DFT results

We ran RPBE on H2O adsorbed on the bare (0001) facet of Ru (adsorbed without dissociation, 0.99/nm²) and found that its shortest bond from adsorbate O to surface Ru is 2.40 Å.